Calculated properties

According to PET-OMat-S (machine-learned potential), 2-manganese tetraphosphide has an energy relative to the I4/mmm structure of -565.8 meV/atom. According to SevenNet-l3i5 (machine-learned potential), niobia (Nb₂O₅) in Pmmn, #59 has an energy relative to the I4/mmm structure of -106.8 meV/atom. According to SevenNet-l3i5 (machine-learned potential), tantalum(V) oxide (Ta₂O₅) in Pmmn, #59 has an energy relative to the I4/mmm structure of -124.3 meV/atom. At the LAK level, V2Se5 in Pbam (remark: doubtful: it includes the strain energy of another functional's geometry) shows an energy relative to the I4/mmm structure of -97.48 meV/atom. At the MACE-MPA-0 (machine-learned potential) level, barium peroxide (BaO₂) in Fm-3m, #225 shows an energy relative to the I4/mmm structure of 632.6 meV/atom. According to WC, mercury(I) iodide (HgI) in F-43m, #216 (remark: doubtful: it includes the strain energy of another functional's geometry) has an energy relative to the I4/mmm structure of 313.7 meV/atom. At the MACE-MPA-0 (machine-learned potential) level, bcc copper shows an energy relative to the I4/mmm structure of 0.75 meV/atom. At the PBE+D3 level, α-quartz silicon dioxide in P3₂21, #154 (remark: doubtful: it includes the strain energy of another functional's geometry) shows an energy relative to the I4/mmm structure of -32.01 meV/atom. According to PET-MAD-S 1.6+D3(BJ) (machine-learned potential), hydrogen (H) in P6₃/mmc, #194 has an energy relative to the I4/mmm structure of 2.99 meV/atom. At the WC level, calcium acetylide-II (remark: doubtful: it includes the strain energy of another functional's geometry) shows an energy relative to the I4/mmm structure of -1.68 meV/atom. According to MS2, cobalt (Co) in Cmcm, #63 (remark: doubtful: it includes the strain energy of another functional's geometry) has an energy relative to the I4/mmm structure of 264.3 meV/atom. At the PET-OMat-S (machine-learned potential) level, AgIn₂ intermetallic in I4/mcm, #140 shows an energy relative to the I4/mmm structure of 49.03 meV/atom. At the DFT-LDA level, NaAgO in F-43m shows an energy relative to the I4/mmm structure of 281.1 meV/atom.